Calculated properties

[LDA] Ni4CuAgAl6 (space group C2/m) (remark: doubtful: it includes the strain energy of another functional's geometry): enthalpy of mixing ΔH_mix from the Cmmm end members Ni2CuAl3 and Ni2AgAl3 = 8.067 meV/atom